Simulation summary

half-Heusler HfPtGe was studied in LDA, where its mean electron mass equals 1.00 m_e.
Within PBE+D3(BJ), Al2PAs (R3m) is found to have a mean electron mass of 0.32 m_e.